- BaAg3Si2 (space group C2/m): r²SCAN elastic tensor component C44 30.2 GPa, elastic tensor component C55 42.8 GPa, elastic tensor component C66 31.0 GPa, elastic tensor component C15 -15.0 GPa, elastic tensor component C25 -0.3 GPa, elastic tensor component C35 0.5 GPa
- C23H40N2O5 (space group P1): r²SCAN+rVV10 average volume per atom 9 Å3/atom